DFT results

At the DFT (r2SCAN) level, maldonite (BiAu2) shows a density of states N(E) averaged over approximately E_F ± 0.2 eV of 0.234 states/eV per atom, a G_H of 21.55 GPa, a VRH-averaged elastic modulus E of 60.73 GPa, a C11 of 136.2 GPa, a C12 of 98.59 GPa and a C44 of 23.62 GPa.
At the PET-OMAD-S (machine-learned potential) level, AuAg9InSn (P4mm) (+2% uniaxial strain along [001]) shows a ΔE vs. the undeformed cell of 1.213 meV per atom and a uniaxial normal stress (compression negative) of 1.111 GPa.
At the PBE+D3 level, a two-dimensional crystal of La2TeI2 shows an electron work function of 3.74 eV.
According to WC, CsCl-type YTl has a density of states N(E) averaged over approximately E_F ± 0.2 eV of 0.698 states/eV per atom and an average electron speed at the Fermi level of 3.677 10⁵ m/s.